DFT results

## gas-phase I-loss channel [BI2]⁺ → [BI]⁺ + I
ωB97M-V//ωB97X-D3(BJ) results
remark: not checked against measurements
ΔE_diss(0 K): 4.52 eV

## Si(100)-2×1 fully terminated by H–Si–Si–H dimers, reaction Si-H* + SiH3(NSi2H6) → Si-SiH3* + disilazane (ligand exchange on a hydrogen-ended surface), 1.18 nm² cell
HSE06-D3(BJ)//r²SCAN+rVV10 with a CCSD(T) cluster correction results
remark: not checked against measurements
intrinsic activation energy (adsorbed state to transition state): 1.81 eV
relative energy of the TS (separated reactants = 0): 1.22 eV
ΔE‡_rev (adsorbed products → TS): 1.35 eV
effective activation barrier E_eff (maximum height of any state above any preceding state, desorption included): 1.81 eV

## layered hexagonal (held flat) Al0.67Sc0.33N with In on 16.7% of the cation sites, stress-free, one quasi-random Al24Sc16In8N48 cell
DFT (LDA) results
remark: not checked against measurements
lattice constant a: 3.475 angstrom
c lattice parameter: 4.367 angstrom

## (Si2Ga)≡N• dangling bond near the Si3N4/polar Al0.25Ga0.75N interfaces, 1.1 Å into the amorphous Si3N4 from interface 1, the metal face, (0001), of Al0.25Ga0.75N against Si3N4, total charge 0, reaction: N• + H2 → N-H + H
DFT-r2SCAN results
remark: one path at one site in one model; the released atom ends up bonded, not free; more than one step, with one saddle converged; not checked against measurements
saddle-point energy relative to the neutral dangling bond and H2 at infinite separation: 2.01 eV

## hydrogenated amorphous silicon carbide (a-SiC:H, 42 at.% H, Si40C44H60 cell), reaction Si-H + H2 → Si-H + H2 of one molecule with one Si-H bond, at one 1.48 Å bond picked as typical, with the attacked Si bonded to H at 1.48, C at 1.84, C at 1.88 and C at 1.95 Å, and the leaving H to 1 Si, at the transition state
r²SCAN+rVV10 results
remark: the glass is a bond-switching model; other bonds change too
Bader charge on the attacked Si atom: 2.74 e
net Bader charge on the departing H: -0.33 e
net Bader charge on the reacting molecule's attacking H: -0.53 e
atoms-in-molecules (AIM) net charge of the transferred hydrogen: 0.06 e

## α-cristobalite SiO2(101) with 4.9 F per nm², etch step (*O)SiF3 + HF(g) + H2O(g) → *OH + H2O(g) + SiF4(g) (HF breaking the last Si-O back bond, with H2O as the proton's relay; once the site has reacted with 2 HF), 1.63 nm² cell
HSE06-D3(BJ)//r²SCAN+rVV10 with a ωB97M-V cluster correction results
remark: r2SCAN+rVV10 missed its lab check on barriers; a higher saddle may lie on the way; the saddle covers only a later part of the step
barrier height ΔE‡ above the adsorbed pre-reaction complex: 0.73 eV
relative TS energy (separated reactants = 0): -0.25 eV
ΔE_overall (maximum of later-state minus earlier-state energy, incl. desorption): 0.88 eV

## aqueous species Mn(C3H4N2)(H2O)5²⁺, octahedral, sextet, ligand bound by 1 ring N, protonated at ring N; ligand, in any protonation state: imidazole
ωB97M-V/SMD//B3LYP-D4 with no outer waters results
HOMO energy: -9.298 eV
lowest unoccupied molecular orbital (LUMO) energy (state may be diffuse): 0.359 eV
Gibbs energy of solvation in a continuum solvent: -802.6 kJ mol⁻¹
dipole moment (origin at the center of mass): 9.45 D

## surface reaction RuCl(CO)(a) → RuCl(a) + CO(a) on Al-terminated RuAl(100) with I preadsorbed at 5.6 atoms nm⁻², 1.07 nm² cell
rev-vdW-DF2 results
remark: the barrier may be too high, as the path starts above the reactants' lowest state; the saddle has no imaginary mode on a rigid slab; the surface itself rearranges
Ru-C bond length in the transition state (breaking bond): 2.37 angstrom
q_ads(TS), net Bader charge: -2.23 e
ZPE difference between transition state and initial state: -0.04 eV

## gas-phase ion-pair formation e⁻ + SiEt → Si⁻ + C2H5⁺ + e⁻
PBE0-D3(BJ)//ωB97X-D3(BJ) results
remark: not checked against measurements
0 K thermochemical limit for the reaction: 9.49 eV

## a-SiBCN (8 at.% H, Si28B24N54C8H10 supercell), reaction B-C + HF → B-F + H-C of one molecule with one B-C bond, at one 1.55 Å bond picked for a low transition state, with the attacked B bonded to 2 N and 1 C, and the leaving C to 3 B and 1 Si at angles of 93°, 99° and 105° to the bond, with the molecule beside it, before it reacts
r²SCAN+rVV10 results
remark: the glass is a bond-switching model
Bader charge on the attacked B atom: 2.17 e
net Bader charge on the departing C: -2.58 e
Bader charge of the molecule-derived F: -0.81 e
atoms-in-molecules (AIM) net charge of the transferred hydrogen: 0.71 e

## gaseous Al(SH)⁺, doublet, cation of: (sulfanyl)aluminium
ωB97X-D3(BJ) results
harm. freq. (mode 1/3, ascending): 502 cm⁻¹
harm. freq. (mode 2/3, ascending): 636 cm⁻¹
harm. freq. (mode 3/3, ascending): 2681 cm⁻¹

## ZrC (Fm-3m), H trapped at a vacancy of Zr, H next to 5 Zr, host C displaced off the lattice sites
DFT-r2SCAN results
q_Bader(H): -0.70 e
H Bader volume: 8.6 Å3

## amorphous In-Ga mixed oxide with a molar In-to-Ga ratio of 1:5, O atom (bonded to 2 In and 1 Ga; to 2 In and 2 Ga without the defect; 2.89 Å from the defect) at interstitial H (charge +1; as a hydroxyl; nearest metals Ga at 2.4 Å, Ga at 2.5 Å, In at 2.7 Å, Ga at 2.8 Å and Ga at 3.0 Å)
HSE06 on r²SCAN geometries results
remark: such values missed their lab check; a learned potential made the glass
C_Q (e²qQ/h) of ¹⁷O: 4.19 MHz

## gas-phase dissociative ionization e⁻ + SbPhCl2 → SbPhCl + Cl⁺ + 2 e⁻
r²SCAN-D4//ωB97X-D3(BJ) results
remark: not checked against measurements
0 K thermochemical limit for the reaction: 16.39 eV

## amorphous InGaZnO_x (In/Ga/Zn molar ratio 3/1/1), In atom (bonded to 5 O and 1 H; to 5 O without the defect; 2.12 Å from the defect) at interstitial H (charge -1; as H on metal; nearest metals In at 1.9 Å, In at 2.1 Å, In at 2.9 Å, In at 3.2 Å and In at 3.7 Å)
DFT-r2SCAN results
remark: not checked against measurements; a learned potential made the glass; usually not the lowest form at this charge; includes a lasting rearrangement of the glass; without the cell's charged background, about 0.2 eV higher per unit of positive charge; with the core hole its sign may differ
In 1s BE shift (initial state only) vs. mean In BE of the defect-free film: 0.30 eV
initial-state indium 1s core-electron binding energy minus that of the same atom without the defect: 0.19 eV

## bixbyite indium oxide, Cu substituting for In, charge +1, spin 3/2, on the In site with 6 O at a mean 2.18 Å, about C1 symmetry, nucleus: O with 1 Cu at 2.05 Å and 3 In at 2.17 to 2.22 Å, 2.05 Å from the atom with the most spin
PBEsol on HSE06 geometries results
remark: the ground state is unsure; not a gapped ground state in this method
isotropic ¹⁷O HFCC: -13.3 MHz
anisotropic ¹⁷O hyperfine coupling constant b (A∥ = a + 2b): -8.77 MHz
oxygen-17 quadrupole coupling constant (QCC): -3.01 MHz
Voronoi spin population of the atom: 0.172 electrons

## clean W(110), (cyclopentadienyl)tris(dimethylamido)hafnium adsorbed on a full inhibitor layer of 1,2,4-triazole (bound by triazole → C2H3N3*; 2.7 per nm²), less one molecule per cell,, 1.48 nm² cell
r²SCAN+rVV10 results
remark: not checked against measurements
molecular ΔE_ads (negative for binding): -2.44 eV

## clean Rh(111), surface Rh atom (bonded to 9 Rh, and to Br of the adsorbate; level with the adsorbate-free surface's top heavy atom; one of 3 alike) beside reacted HBr (split into Br (on Rh) and H (on Rh)), coverage 1.01 per nm²
r²SCAN ΔSCF on r²SCAN+rVV10 geometries results
remark: other products may be lower
BE(Rh 3d5/2) relative to the Fermi edge with single-line experimental calibration: 306.88 eV
Rh 3d5/2 chemical shift referenced to the substrate's own Rh 3d5/2 line: -0.34 eV
Rh 3d5/2 core-level shift excluding final-state screening, relative to the same line of the substrate: -0.41 eV
Rh 3d5/2 final-state shift vs. the substrate line: 0.07 eV

## F2/Pt(111), clean surface, coverage 0.94 per nm², reacted: split into 2 × F (on Pt), 1 F-F bond opened
rev-vdW-DF2 results
remark: the same calculation in r2SCAN+rVV10 missed its lab check
reaction energy for chemisorption from the gas, with reaction at the surface (negative = exothermic): -3.79 eV

## Ru(0001) with In in a quarter of its top layer
RPBE results
remark: the added element's arrangement is assumed
E_vac − EF: 4.40 eV

## wurtzite gallium nitride, In substituting for Ga paired with the N vacancy, net spin 1 μB at charge +2 and 0 μB at charge +1
DD-r²SCAN results
remark: such barriers missed their lab check, and real ones can be far lower
classical electron-capture energy barrier from the crossing of the configuration-coordinate curves, initial charge +2: 1.80 eV
Marcus electron-capture barrier, q = +2: 2.19 eV
hole capture barrier Eb (classical, CCD, initial charge state q = +1): 0.05 eV
Eb (Marcus), hole capture, q = +1: 0.06 eV

## AlHBr* dissociation to AlH* + Br* on the Al3Sc(111) surface exposing both Al and Sc
optB88-vdW//rev-vdW-DF2 results
remark: this method puts whole depositions too far uphill
reaction energy at infinite separation of the adsorbed species: -0.02 eV

## pair of neutral Ca and Pd atoms in vacuum, lowest electronic state found, relative to the separate atoms
scalar-relativistic PBE0 results
remark: not checked against measurements
interatomic potential at 2 Å: -1.452 eV

## gaseous OsOF4, name: tetrafluorooxoosmium
PBE0-D3(BJ)//ωB97X-D3(BJ) results
remark: not checked against measurements
first vertical ionization energy: 11.23 eV
adiabatic ionization energy: 10.89 eV
vertical EA: 2.50 eV
adiabatic electron affinity: 3.28 eV
vertical detachment energy (VDE) of the anion: 3.94 eV

## pair of neutral P and Pb atoms in vacuum, lowest electronic state found, head-on collision, by centre-of-mass energy
scalar-relativistic r²SCAN results
remark: not checked against measurements; lacks spin-orbit coupling, which matters here
minimum internuclear distance at a collision energy of 1 eV: 1.846 angstrom
minimum internuclear distance at a collision energy of 3 eV: 1.763 angstrom
minimum internuclear distance at a collision energy of 10 eV: 1.595 angstrom
minimum internuclear distance at a collision energy of 30 eV: 1.371 angstrom
minimum internuclear distance at a collision energy of 100 eV: 1.087 angstrom

## LiIrB (Fddd), r2SCAN structure, axes a < b < c
DFT-PBEsol results
average carrier speed at the Fermi level: 4.91 ×10⁵ m/s

## aqueous equilibrium [Hf(OH)4(H2O)2] + NO3⁻ + H⁺ ⇌ [Hf(NO3)(OH)3(H2O)3], ligand, in any protonation state: nitrate
ωB97M-V/SMD//B3LYP-D4 with 12 explicit outer waters plus a DLPNO-CCSD(T) correction found without them results
remark: not checked against measurements, and ωB97M-V/SMD's mean absolute error on binding constants is 1.8 log units
decimal logarithm of the equilibrium constant K at 25 °C: 4.6

## solid Ce(C5HMe4)3 (C5HMe4 has SMILES Cc1c(C)c(C)[cH-]c1C), molecular crystal, space group R-3, 2 formula units per primitive cell
rev-vdW-DF2 results
average cerium–carbon bond length: 2.838 angstrom
nearest C–H distance between neighboring molecules: 2.67 angstrom
min. intermol. H-H dist.: 2.21 angstrom
min. intermol. C-C dist.: 3.59 angstrom

## InGaZnO4 (P2/m), vacancy of Zn next to a vacancy of Zn, Ga and Zn ordered in rows, charge -1, spin 1/2, about C1 symmetry, nucleus: Ga with 4 O at 1.83 to 1.88 Å, 3.96 Å from the atom with the most spin
r²SCAN on HSE06 geometries results
remark: the isotropic part lacks core polarization; in a test radical the isotropic part was over 25% off the all-electron value
gallium-69 contact hyperfine constant: 0.67 MHz
b(⁶⁹Ga) (axial hf term, A∥ = a + 2b): 0.48 MHz

## gaseous MoMe3⁺, triplet, cation of: trimethylmolybdenum
ωB97X-D3(BJ) results
zero-point energy: 2.817 eV

## gas-phase dissociation SiMeEt⁻ → SiMe + C2H5⁻
ωB97M-V//ωB97X-D3(BJ) results
remark: not checked against measurements
ΔE_diss(0 K): 3.66 eV

## gas-phase reaction MoO2Br2 + H2 → MoO2HBr + HBr
ωB97M(2)//PBE0-D3(BJ) results
remark: not checked against measurements
reaction enthalpy at 298 K: 133.7 kJ mol⁻¹